Simulation summary

PBEsol on rescaled r2SCAN geometries run on aluminium antimonide in F4̄3m, decohesion between adjacent (111) planes, cleaved between atomic layers 2.67 Å apart, one surface Al-terminated and the other Sb-terminated (remark: not checked against measurements) finished: maximum traction under rigid separation (estimated at the r2SCAN peak-traction opening) = 12.6 GPa
r2SCAN+rVV10 on r2SCAN geometries run on AlN in P63mc, cleavage on the (10-11) plane, wurtzite structure, cut between atomic planes 0.39 Å apart, with Al outermost on both sides (remark: not checked against measurements) finished: maximum traction under rigid separation (estimated at the r2SCAN peak-traction opening) = 57.2 GPa